Crystal; Space group; Case; measured; Functional; Remark; Result
CuGaS2; P4/mmm; neutral S-on-Cu antisite, 32-atom cell; -; DFT (r2SCAN); -; DOS within ~0.4 eV of E_F 0.311 states/eV per atom
(100)-oriented CuAl6 surface; C2/m; 4.4 Å film; -; PET-OMAD-S (machine-learned potential); -; γ_surf 1.0 J m-2
HfZr2N3; P-3m1; (10-10) surface, 11.1 Å film; -; optB88-vdW; doubtful: it includes the strain energy of another functional's geometry; γ_surf 2.8 J m-2
(010)-oriented SrCaCd4Sb4 surface; C2/m; 7.0 Å film; -; DFT (r2SCAN); doubtful: it includes the strain energy of another functional's geometry; γ_surf 0.6 J m-2
MgSnBr6; -; sheet; -; DFT (LDA); -; electron affinity (EA) 5.6 eV
(11-20)-oriented CuPt-type Ga2AsSb surface; -; 10.6 Å film; bulk GaAs0.5Sb0.5 (alloy, F-43m): band gap = 0.81 eV; DFT (PBE); -; calculated minimum direct band gap 0.459 eV
(11-20)-oriented PbSnTe3 surface; R3m; 4.3 Å film; -; DFT (PBE); -; γ_surf 0.2 J m-2
Si3C2Ge; I-4m2; (100) surface, 4.9 Å film; -; PET-OMat-S (machine-learned potential); -; γ_surf 1.4 J m-2